DFT results

[r²SCAN+SOC] PdZnIn4 [P4/mmm], (101) surface, 14.8 Å film: work function = 4.12 eV
[WC] La6Co2N [C2/m] (remark: doubtful: it includes the strain energy of another functional's geometry): formation energy = -0.34 eV/atom
[optB88-vdW] intermetallic MgPd₂Cu [P4/mmm, tetragonal]: density of states within about 0.4 eV of the Fermi level = 0.261 states/eV per atom
[DFT-PBEsol] intermetallic Ca₂MgAu(110) [P4/mmm, tetragonal], t_film = 5.1 Å: work function = 2.76 eV
[DFT-PBEsol] Li2RaSnSe4 [I-42m]: bulk modulus = 34 GPa
[DFT-HSE06] titanium niobium vanadium nitride (Ti₄Nb₃VN₈) [Cm, monoclinic]: density of states within about 0.4 eV of the Fermi level = 0.275 states/eV per atom
[r²SCAN+D3(BJ)] stannite Cu₂CdGeSe₄, Hg on the Cd site (Hg_Cd), 1 of 5 replaced (remark: doubtful: it includes the strain energy of another functional's geometry): substitution energy = 0.93 eV
[DFT-HSE06] intermetallic TaNb₁₄Mo [P4/mmm, tetragonal]: density of states within about 0.4 eV of the Fermi level = 1.123 states/eV per atom
[DFT-r2SCAN] intermetallic Ti₂Co₃Ni₄Al₅ [P4mm, tetragonal], Ir on the Co site (Ir_Co) (site 2 of 3), 16.7% Ir substitution: density of states within about 0.4 eV of the Fermi level = 0.644 states/eV per atom
[r²SCAN+rVV10] Ta3WS7Se [Cm], neutral N interstitial, 36-atom cell: largest shift of a host atom = 0.899 Å
[DFT-r2SCAN] intermetallic Fe₅CoPt₄ [Pmmm, orthorhombic], Ni on the Co site (Ni_Co), 1 of 4 replaced: substitution energy = -0.22 eV
[DFT-r2SCAN] tetragonal CsAgCl₂(100), t_film = 9.9 Å: ionization energy = 5.62 eV
[DFT-HSE06] intermetallic RhAg₃Zn₄ [P4/mmm, tetragonal], neutral antisite Zn on the Ag sublattice (Zn_Ag) (14-fold site), 32-site supercell: density of states within about 0.4 eV of the Fermi level = 0.212 states/eV per atom
[HSEsol] titanium tin platinum sulfide (TiSnPtS₆) [R3, rhombohedral]: computed band gap = 1.38 eV
[DFT-r2SCAN] CaRhBi [Pnma], (110) surface, 7.9 Å film: surface energy = 1.02 J/m2
[DFT-PBEsol] Zr3SnN [Cmcm], Ti substituting for Sn, 1 in 6: substitution energy = 1.81 eV
[DFT-r2SCAN] rubidium potassium phosphide (RbK₂P) [Fm-3m, cubic], (110) facet, t_film = 16.8 Å: surface energy = 0.32 J/m2
[PET-OMat-S (machine-learned potential)] vanadium iron phosphide (VFeP) [Pnma, orthorhombic]: formation energy = -0.81 eV/atom
[DFT-r2SCAN] cobalt nickel antimonide (CoNi₆Sb) [P4/mmm, tetragonal]: density of states within about 0.4 eV of the Fermi level = 0.881 states/eV per atom, spin polarisation near the Fermi level = -60.92 %, largest spin moment on one atom = 2.109 μB
[DFT-r2SCAN] intermetallic LiBaBi [P6₃/mmc, hexagonal], neutral Li-site vacancy (V_Li), 24-site supercell (remark: doubtful): net spin moment of the cell = 0.000 μB, largest spin moment on one atom = 0.000 μB
[PET-OMat-S (machine-learned potential)] Mg2AgGaSe4 [I-42m], (100) surface, 11.9 Å film: surface energy = 0.60 J/m2
[PET-OMat-S (machine-learned potential)] CsKSc2Te4 [C2/m]: volume = 35.0 Å³/atom
[DFT-PBEsol] barium copper silicide (Ba₃Cu₂Si₄) [C2/m, monoclinic]: bulk modulus = 57 GPa
[DFT-PBEsol] U2Pt2In [P4/mbm] (remark: not the ground state): lattice constant a = 7.693 Å, lattice constant c = 3.572 Å; vs measured: a = 7.654, c = 3.725 Å (U3Si2 type)
[AM05] cobalt palladium arsenide (CoPdAs₆) [C2/m, monoclinic], neutral As-site vacancy (V_As) (site 2 of 4), 32-site supercell: density of states within about 0.4 eV of the Fermi level = 0.346 states/eV per atom
[MACE-MPA-0 (machine-learned potential)] intermetallic Pt₅PdAg₂ [C2/m, monoclinic], neutral antisite Pd on the Ag sublattice (Pd_Ag), 32-atom cell, μ_i = μ_i(pure element): formation energy = -0.08 eV
[SevenNet-l3i5 (machine-learned potential)] ZrS₂Br₂, neutral antisite S on the Br sublattice (S_Br) in a sheet, 30-atom cell, μ_i = μ_i(pure element): formation energy = 1.13 eV
[DFT (LDA)] CuAgCd₄Ga₂Se₈ [Pm, monoclinic] (remark: doubtful: it includes the strain energy of another functional's geometry): energy of mixing from AgCd2GaSe4 and CuCd2GaSe4 in the Pmn21 structure = 2.521 meV/atom
[DFT-r2SCAN] intermetallic ZrPd₂ [I4/mmm, tetragonal], neutral antisite Zr on the Pd sublattice (Zr_Pd), 27-site supercell: mean outward shift of the defect site's first shell of neighbours = 0.059 Å, largest shift of a host atom = 0.370 Å
[DFT-PBEsol] intermetallic IrCo₇ [Fm-3m, cubic], neutral Co-site vacancy (V_Co) (next to 10 Co and 2 Ir), 32-site supercell: density of states within about 0.4 eV of the Fermi level = 1.327 states/eV per atom, spin polarisation near the Fermi level = -39.93 %, net spin moment of the cell = 44.91 μB, largest spin moment on one atom = 1.929 μB
[BLYP] hafnium cobalt nickel silicide (HfCoNiSi₃) [R3m, rhombohedral], neutral Co interstitial (Coᵢ), 24-site supercell: density of states within about 0.4 eV of the Fermi level = 0.400 states/eV per atom
[OFR2] magnesium scandium nitride (MgSc₃N) [P1, triclinic], As on the N site (As_N) (site 2 of 2), 1 of 6 replaced (remark: doubtful: it includes the strain energy of another functional's geometry): substitution energy = 2.99 eV